Simulation summary

Within harmonic transition-state theory on optB88-vdW//rev-vdW-DF2, bond cleavage in SiH2Cl2* giving SiHCl2* + H* on Si-terminated C54-TiSi2(111) after preadsorption of 5.9 I atoms nm⁻² (1.36 nm² cell) (remark: the same calculation in rev-vdW-DF2 missed its lab check on clean surfaces' barriers; the surface itself rearranges; an adsorbed state may be short-lived; the layer has a lower arrangement that the search missed; counts from the reactant's rearranged layer; the top may be too high, as its layer is in a higher form than the reactant's) is found to have a 300 °C reverse rate constant per site at unit coverages, log10(k/s⁻¹) of 5.3.

the reaction NiCp2* + O* → Ni(cyclo[CCHCHCHCH])(Cp)* + OH* on Ni(111) was studied in harmonic transition-state theory on RPBE//rev-vdW-DF2 (remark: an adsorbate's ring lies on the surface, and has nearly left its metal), where its 300 °C reverse rate constant per site at unit coverages, log10(k/s⁻¹) equals -5.6.

the AlH(CH3)2* → AlH(CH3)* + CH3* step on a mixed Al/Ni-terminated NiAl(110) slab carrying 2.4 co-adsorbed Cp per nm² (1.64 nm² cell) was studied in harmonic transition-state theory on optB88-vdW//rev-vdW-DF2 (remark: the same calculation in rev-vdW-DF2 missed its lab check on clean surfaces' barriers; the search may have missed a lower arrangement of the layer), where its 300 °C reverse rate constant per site at unit coverages, log10(k/s⁻¹) equals 10.4.

Within harmonic transition-state theory on RPBE//rev-vdW-DF2, the elementary step *O2 → 2 *O on Ir(211) in the presence of 1.6 adsorbed EtCp per nm² (1.82 nm² cell) (remark: no saddle was found on the path; may be too fast, as any rise to the separated fragments isn't counted) is found to have a 300 °C reverse rate constant per site at unit coverages, log10(k/s⁻¹) of -11.5.